Crystal & Space group & Functional & N(EF) [per eV per atom] \\
\hline
Y2Rh4GaSi3 & No. 115 & r²SCAN & 0.57 \\
1T-CrTe2 & P-3m1 & r²SCAN+rVV10 & 0.43 \\
SrPtGa2 & No. 63 & r²SCAN & 0.47 \\
Ti3VMo & C2/m & r²SCAN & 1.11 \\
Hf3Mn2Co7 & No. 166 & r²SCAN & 0.80 \\
Mn2TiGe & No. 225 & r²SCAN & 0.56 \\
Sr6TiIr2O12 & No. 12 & r²SCAN & 0.12 \\
HfZn12 & No. 139 & r²SCAN & 0.24 \\
Y11Cu4In9 & No. 65 & r²SCAN & 0.62 \\
Sr5Ca2Sn3N2 & Cmmm & r²SCAN & 0.18 \\
Y3Ga4Ge2 & P-62m & r²SCAN & 0.38 \\
VCr3Mn2 & No. 8 & r²SCAN & 0.79 \\